DFT results

Calculations on tetragonal Ba3CS (space group I41/amd) with DFT-r2SCAN (remark: the magnetic order is undecided) yield a net spin moment of 0.03 Bohr magnetons per atom. With DFT-r2SCAN, we obtain for rhombohedral BaCaO5Pd2 (space group R3) a net spin moment of 0.00 Bohr magnetons per atom. With DFT-r2SCAN, we obtain for tetragonal BH4Li (space group P42/m) a net spin moment of 0.00 Bohr magnetons per atom. Calculations on hexagonal Al3Ho2Os (space group P63/mmc) with DFT-r2SCAN (remark: 4f moments left out) yield a net spin moment of 0.00 Bohr magnetons per atom. Calculations on Sr13La6O19 (space group R-3) with DFT-r2SCAN yield a net spin moment of 0.00 Bohr magnetons per atom. Calculations on triclinic At3O4P (space group P-1) with r2SCAN+rVV10 yield a net spin moment of 0.00 Bohr magnetons per atom. With r2SCAN+U, we obtain for tetragonal LaO6V3 (space group P42) (remark: the magnetic order is undecided) a net spin moment of 0.00 Bohr magnetons per atom. Calculations on rhombohedral Cu3Ni3Pt2 (space group R-3m) with DFT-r2SCAN yield a net spin moment of 0.32 Bohr magnetons per atom. With DFT-r2SCAN, we obtain for orthorhombic Au2O5Pt (space group Pmma) (remark: the magnetic order is undecided) a net spin moment of 0.04 Bohr magnetons per atom. Calculations on SrCrSb (space group P4/nmm) with r2SCAN+rVV10 yield a net spin moment of 0.00 Bohr magnetons per atom. With DFT-r2SCAN, we obtain for PdInF5 (space group P21/c) a net spin moment of 0.00 Bohr magnetons per atom. With DFT-r2SCAN, we obtain for orthorhombic C2Ca2GaN5 (space group Pmn21) a net spin moment of 0.00 Bohr magnetons per atom. With r2SCAN+rVV10, we obtain for orthorhombic Bi3Ca3Rh (space group Pnma) a net spin moment of 0.00 Bohr magnetons per atom. Calculations on monoclinic BGaMnO5 (space group P21/c) with r2SCAN+U yield a net spin moment of 0.00 Bohr magnetons per atom. Calculations on tetragonal AgGa2Pd (space group P4/nmm) with DFT-r2SCAN yield a net spin moment of 0.00 Bohr magnetons per atom. Calculations on tetragonal Al2N3Sc (space group I4cm) with DFT-r2SCAN yield a net spin moment of 0.00 Bohr magnetons per atom. Calculations on YV5Co3 (space group R-3m) with DFT-r2SCAN (remark: the magnetic order is undecided) yield a net spin moment of 0.43 Bohr magnetons per atom. With r2SCAN+rVV10, we obtain for LaBiPdS5 (space group P21/c) a net spin moment of 0.00 Bohr magnetons per atom. Calculations on rhombohedral CuPd6Sr2 (space group R-3m) with DFT-r2SCAN yield a net spin moment of 0.00 Bohr magnetons per atom. With r2SCAN+rVV10, we obtain for BiScSnO5 (space group Pnma) a net spin moment of 0.00 Bohr magnetons per atom. Calculations on triclinic Mo2O5 (space group P-1) with DFT-HSE06 yield a net spin moment of 0.00 Bohr magnetons per atom. With r2SCAN+rVV10, we obtain for cubic Ag3Sb3Sc2 (space group Im-3m) a net spin moment of 0.00 Bohr magnetons per atom. Calculations on orthorhombic In3NiO6 (space group Pcca) with r2SCAN+U (remark: the magnetic order is undecided) yield a net spin moment of 0.10 Bohr magnetons per atom. With r2SCAN+U+rVV10, we obtain for TiSnO2 (space group P21) a net spin moment of 0.00 Bohr magnetons per atom.